First-principles data

Task: estimate the DFT-PBE result for the (11-20) surface of GaAl2As3 (No. 156) (10.0 Å thick) (remark: doubtful: it includes the strain energy of another functional's geometry).
Answer: γ_surf 0.7 J/m^2

Q: What does DFT (LDA) give for the (110) surface of MnFe (No. 221) (11.6 Å thick) (remark: doubtful)?
A: The γ_surf is 3.1 J/m^2.

Task: estimate the rigid-ion Morse (force field) result for the (100) surface of magnesium metasilicate (MgSiO3) (No. 12) (18.8 Å thick).
Answer: γ_surf 0.9 J/m^2

Task: estimate the RPBE result for the (001) surface of α-strontium (12.0 Å thick) (remark: doubtful: it includes the strain energy of another functional's geometry).
Answer: γ_surf 0.3 J/m^2

Task: estimate the TPSS result for the (100) surface of Cd2ZnSe3 (No. 119) (8.5 Å thick) (remark: doubtful: it includes the strain energy of another functional's geometry).
Answer: γ_surf 0.3 J/m^2

Q: What does DFT-PBE give for the (110) surface of zinc-blende cadmium telluride (9.2 Å thick) (remark: doubtful: it includes the strain energy of another functional's geometry)?
A: The γ_surf is 0.3 J/m^2.

Q: What does PET-MAD-S 1.6 (machine-learned potential) give for the (11-20) surface of CuPt-ordered InGaSb2 (R3m) (4.5 Å film)?
A: The γ_surf is 0.4 J/m^2.

Q: What does SevenNet-0 (machine-learned potential) give for the (010) surface of Pb3Se2Te (P21/m) (8.8 Å film)?
A: The γ_surf is 0.2 J/m^2.

Task: estimate the DFT-r2SCAN result for the (111) surface of AuCu3-type YIn3 (8.1 Å thick) (remark: doubtful: it includes the strain energy of another functional's geometry).
Answer: γ_surf 0.8 J/m^2

Task: estimate the DFT-PBEsol result for the (110) surface of TiVSi4 (No. 22) (8.1 Å thick) (remark: doubtful: it includes the strain energy of another functional's geometry).
Answer: γ_surf 2.6 J/m^2

Task: estimate the PBE+D3(BJ) result for the (010) surface of GeSiO4 (No. 65) (15.3 Å thick) (remark: doubtful: it includes the strain energy of another functional's geometry).
Answer: γ_surf 1.4 J/m^2

Q: What does DFT-PBEsol give for the (010) surface of W2Si3Ge (No. 38) (4.6 Å thick)?
A: The γ_surf is 2.3 J/m^2.

Q: What does PET-MAD-S 1.6 (machine-learned potential) give for the (110) surface of rock-salt BaTe (Fm-3m) (22.6 Å film)?
A: The γ_surf is 0.6 J/m^2.

Q: What does MEAM (force field) give for the (001) surface of palladium (Pd) (No. 225) (9.8 Å thick)?
A: The γ_surf is 1.7 J/m^2.
In experiments on Pd (fcc, Fm-3m), the mean surface energy is 2.1 J/m².

Q: What does RPBE give for the (100) surface of monoclinic GaAlO3 (C2/m) (5.8 Å film) (remark: doubtful: it includes the strain energy of another functional's geometry)?
A: The γ_surf is 0.5 J/m^2.

Task: estimate the PET-OMAD-S (machine-learned potential) result for the (110) surface of fluorite-type ScH2 (Fm-3m) (8.4 Å film).
Answer: γ_surf 1.3 J/m^2